We ran ωB97M-V//ωB97X-D3(BJ) on the gas-phase electron-impact dissociative ionization e + MoSF₄ → MoF₄⁺ + S + 2e (remark: not checked against measurements; unsure, as CCSD(T) disagrees) and found that its thermochemical threshold E_th(0 K) is 12.99 eV.
We ran ωB97X-D3(BJ) on gaseous Ir(OH)3⁻ (doublet, anion of: trihydroxoiridium) and found that its Hirshfeld charge of the iridium atom is 0.02 e, its lowest Hirshfeld charge on a single hydroxo ligand is -0.36 e, its maximum Hirshfeld group charge q(OH) of an individual hydroxo ligand is -0.30 e, its Hirshfeld spin on Ir is 0.79, its lowest spin population of any hydroxido ligand from Hirshfeld analysis is -0.01 and its maximum Hirshfeld spin population on a single hydroxo ligand is 0.11.
We ran HSE06 on r²SCAN geometries on an O atom (bonded to 2 In, 1 Ga and 1 Zn; 3.51 Å from the defect) at interstitial H (charge -1; as a hydroxyl; nearest metals In at 2.3 Å, Zn at 2.4 Å, In at 2.6 Å, In at 2.7 Å and In at 3.4 Å) in amorphous In-Ga-Zn oxide (In:Ga:Zn = 4:1:1) (remark: such values missed their lab check; a learned potential made the glass; it may ionize in a larger cell; metals trap two of the electrons, and in HSE06 such forms are almost never as stable as charge +1; includes a lasting rearrangement of the glass) and found that its ¹⁷O NMR quadrupolar coupling parameter C_Q is 3.14 MHz.
We ran r²SCAN+rVV10 on Si(110) with one H on every top Si atom after H→Cl exchange of 7.2 per nm² (simulation cell with a 1.25 nm² cross-section parallel to the surface) and found that its mean Bader charge of added Cl bonded to 1 Si is -0.75 e and its average Cl–Si bond length of added Cl bonded to 1 Si is 2.063 Å.
We ran transition-state theory on rev-vdW-DF2//r²SCAN+rVV10 on the reaction N-TiCl3* + NH3 → N-TiCl2(NH2)* + HCl (co-reactant's ligand exchange; following N-H* + TiCl4 → N-TiCl3* + HCl; the grafted Ti is bonded to one N and two NH of the surface) on TiN(111), with a full layer of NH in the places of the next N (0.93 nm² cell) (remark: r2SCAN+rVV10 missed its lab check on barriers; a lower path may exist; the products lie above the transition state) and found that its lg(k/s⁻¹), adsorbed state → TS, at 300 °C is 0.6 and its lg(k/s⁻¹), adsorbed state → TS, at 400 °C is 2.4.
We ran rev-vdW-DF2//r²SCAN+rVV10 on the reaction Co* + THF(g) → Co(THF)* at a top Co atom (originally bonded to 5 Cl) on CoCl₂(101̄4) (simulation cell with a 1.49 nm² cross-section parallel to the surface) (remark: not checked against measurements) and found that its reaction energy of the ligand uptake step is -0.88 eV.
When a Br atom occupying a Se lattice site (Br_Se) in cristobalite-like GeSe₂ (No. 122) (atoms exchanged with reservoirs of the pure elements) is calculated with r²SCAN+rVV10 with HSE06 band edges (remark: not checked against measurements), the energy of defect formation with the Fermi level at the gap centre is 0.55 eV and the preferred defect charge q with the electron chemical potential at mid-gap is 1 e.
When MoCl5 adsorbed on a full inhibitor layer of p-toluidine (bound by toluidine → C7H8N* + ½ H2; 2.0 per nm²), less one molecule per cell, on W (110), bare (cell footprint 1.48 nm²) is calculated with transition-state theory on r²SCAN+rVV10 (remark: not checked against measurements; with estimated vibrations), the activation energy for molecular desorption from the Arrhenius equation at 400 °C is 7.58 eV, the log10 of the pre-exponential factor for molecular desorption in s⁻¹ at 400 °C is 18.7, the common logarithm of k_des in s⁻¹ for the molecularly adsorbed species leaving intact at 250 °C is -54.4, the common logarithm of k_des in s⁻¹ for the molecularly adsorbed species leaving intact at 400 °C is -38.1 and the common logarithm of k_des in s⁻¹ for the molecularly adsorbed species leaving intact at 550 °C is -27.8.